DFT results

With r²SCAN, we obtain for an O atom (bonded to 3 Zn; 3.72 Å from the defect) at interstitial H (charge -1; as H on metal; nearest metals Zn at 1.6 Å, Zn at 1.8 Å, Zn at 3.1 Å, Zn at 3.2 Å and Ga at 3.3 Å) in amorphous Ga-Zn oxide (Ga:Zn = 1:5) (remark: not checked against measurements; a learned potential made the glass; usually not the lowest form at this charge; without the cell's charged background, about 0.2 eV higher per unit of positive charge; with the core hole its sign may differ) an O 1s binding energy shift in the initial-state approximation, relative to the O mean in the pristine film of -0.47 eV and an O 1s BE shift (initial state only, same atom, defective minus pristine) of 0.07 eV. With r²SCAN, we obtain for an O atom (bonded to 3 In; 3.63 Å from the defect) at interstitial H (charge -1; as H on metal; nearest metals In at 1.8 Å, In at 1.9 Å, In at 2.7 Å, In at 3.0 Å and Zn at 3.2 Å) in non-crystalline In–Ga–Zn oxide with [In]:[Ga]:[Zn] = 3:2:1 (remark: not checked against measurements; a learned potential made the glass; usually not the lowest form at this charge; without the cell's charged background, about 0.2 eV higher per unit of positive charge; with the core hole its sign may differ) an O 1s binding energy shift in the initial-state approximation, relative to the O mean in the pristine film of -0.59 eV and an O 1s BE shift (initial state only, same atom, defective minus pristine) of -0.14 eV. Calculations on an O atom (bonded to 2 Ga and 1 Zn; 2.31 Å from the defect) at interstitial H (charge +1; as a hydroxyl; nearest metals Ga at 2.3 Å, Zn at 2.6 Å, Zn at 2.6 Å, Ga at 3.1 Å and Zn at 3.1 Å) in amorphous Ga-Zn-O with Ga:Zn = 2:1 with r²SCAN (remark: not checked against measurements; a learned potential made the glass; without the cell's charged background, about 0.2 eV higher per unit of positive charge; with the core hole its sign may differ) yield an O 1s binding energy shift in the initial-state approximation, relative to the O mean in the pristine film of -0.03 eV and an O 1s BE shift (initial state only, same atom, defective minus pristine) of 0.01 eV.